First-principles data

crystal & theory & remark & zero-frequency dielectric constant \\
\hline
amorphous Ga94Hf6 oxide & r2SCAN & a learned potential made the glass & 11.623 \\
amorphous Al$_{0.73}$La$_{0.17}$Hf$_{0.1}$O$_{0.961}$N$_{0.393}$ & r2SCAN & a learned potential made the glass & 13.966 \\
amorphous Si$_9$As$_{20}$Te$_{41}$Se$_{30}$ & r2SCAN & a learned potential made the glass & 16.453 \\
amorphous Si70Na30 oxide & r2SCAN & a learned potential made the glass & 5.093 \\